Simulation summary

[DFT (r2SCAN)] LaYSc2Sb2 [Imma]: average distance d_avg from La to the 5 nearest atoms = 3.251 Å